{"formula": "low quartz (silica)", "case": "Zr–vacancy complex (Zr_Si–V_O), charge +1, spin 1/2, about C1 symmetry, nucleus: O with 2 Si at 1.61 Å, 3.77 Å from the atom with the most spin", "xc": "HSE06", "remark": "this charge is never the stable one", "principal component of A(¹⁷O) with the smallest absolute value [MHz]": -1.68, "intermediate-magnitude principal value of the ¹⁷O hyperfine tensor [MHz]": -1.70, "principal component of A(¹⁷O) with the largest absolute value [MHz]": -3.27, "A_iso^core(¹⁷O) [MHz]": 0.24}
{"formula": "amorphous InGaZnO4 (cooled at 3 K/ps)", "case": "In atom (bonded to 6 O at 2.09 to 2.32 Å), defect-free, quenched sample 5", "xc": "LAK on r2SCAN geometries", "remark": "such values missed their lab check, which had only other elements; a learned potential made the glass", "¹¹⁵In C_Q [MHz]": 142}